First-principles data

Ta solute atom at the Σ3 (111) symmetric tilt grain boundary about [1-10] in fcc Cu, most stable site, solute coverage of 1 atom per 0.66 nm² | r²SCAN | shortest Ta-Cu distance from the solute 2.58 Å | Bader charge of the Ta solute 1.19 e | Voronoi volume of the Ta solute 12.3 Å³